Calculated properties

Within DD-RSH-CAM with spin-orbit coupling, ZnBeS2 in #115 is found to have a theoretical E_gap of 4.7 eV.

Within HSE06 hybrid DFT, RbPaO3 in #221 is found to have a theoretical E_gap of 5.0 eV.

Within GW (G0W0@r2SCAN), K2SnO3 in #62 (start: r²SCAN) is found to have a theoretical E_gap of 4.9 eV.

InGaO2Cl2 in #13 was studied in HSE06 hybrid DFT, where its theoretical E_gap equals 4.6 eV.